First-principles data

tetragonal NiPd2IrGe2 [P4/nmm, tetragonal] / PET-OMat-S (machine-learned potential) / formation energy -0.33 eV per atom
GeHfN2O [Cm] / MACE-MPA-0+D3(BJ) (machine-learned potential) / formation energy -1.40 eV per atom
Cs2In2Br3F3 [R3m] / PET-MAD-S 1.6 (machine-learned potential) / formation energy -2.11 eV per atom
monoclinic V2ZrHfS8 [C2/m, monoclinic] / LDA (remark: doubtful: it includes the strain energy of another functional's geometry) / formation energy -1.29 eV per atom
rhombohedral CoNaCs2F6 [R-3m, rhombohedral] / PBEsol / formation energy -2.44 eV per atom
Sb2SeSI2 [Pmc21] / LDA (remark: doubtful: it includes the strain energy of another functional's geometry) / formation energy -0.52 eV per atom
LaGe2TaO8 [I-4m2] / PBEsol / formation energy -2.32 eV per atom
orthorhombic Ga3AlAs2N2 [Fmm2, orthorhombic] / PBEsol / formation energy -0.26 eV per atom
orthorhombic TiZr3HfN5 [Imm2, orthorhombic] / PET-MAD-S 1.6 (machine-learned potential) / formation energy -1.94 eV per atom
tetragonal Cd3CaGe [P4/nmm, tetragonal] / PET-MAD-S 1.6 (machine-learned potential) / formation energy -0.20 eV per atom
InGaSe2 [R3m], sheet, 1 layer / r2SCAN+D4 (remark: doubtful: it includes the strain energy of another functional's geometry) / formation energy -0.60 eV per atom
MgZnF4 [Cmmm] / PBE / formation energy -2.92 eV per atom
hexagonal Al9Fe2Ba [P6/mmm, hexagonal] / PBE (remark: doubtful: it includes the strain energy of another functional's geometry) / formation energy -0.31 eV per atom
trigonal VS2 (vanadium disulfide) [P-3m1, trigonal] / PBE (remark: doubtful: it includes the strain energy of another functional's geometry) / formation energy -0.85 eV per atom
triclinic Nb5TaO15 [P1, triclinic] / MACE-MPA-0 (machine-learned potential) / formation energy -2.71 eV per atom
rhombohedral ZnHgTe2 [R3m, rhombohedral] / r²SCAN / formation energy -0.36 eV per atom